When NiV₄InSe₈ (F4̄3m) is calculated with optB88-vdW (remark: doubtful: it includes the strain energy of another functional's geometry), the energy of formation is -0.62 eV per atom.
When Hg₆PbMgSe₈ (Pm) is calculated with r2SCAN meta-GGA, the mean electron mass is 0.20 electron masses.
When Au₂Pd₉Mo (I4/mmm) is calculated with r2SCAN meta-GGA, the density of states within about 0.4 eV of the Fermi level is 0.941 states/eV per atom.
When anti-CdI2-type Ta₂C is calculated with GW (G0W0@PBE) (remark: doubtful), the mean Fermi velocity is 4.156 10⁵ m/s.